Computed values

When TbNi2B2C [I4/mmm] is calculated with HSE12, the calculated bandgap is 0.00 eV.
When a neutral Ba-on-Ag antisite (site 2 of 3) in Ba2Ag4Sn3Bi [P-4m2] (30-atom cell, from the pure elements) is calculated with PET-OMAD-S (machine-learned potential), the E_f is 1.00 eV.